We ran r2SCAN+rVV10 on a surface Ru atom (bonded to 9 Ru, and to F of the adsorbate; 1.2 Å below the adsorbate-free surface's top heavy atom) beside intact adsorbed BF3 on Ru(0001), with a quarter layer of O in hcp hollows (2×2) (coverage 0.99 per nm²) and found that its shortest bond length Ru-Ru is 2.57 Å, its longest bond length Ru-Ru is 2.75 Å and its bond length Ru-F (to the adsorbate) is 2.27 Å.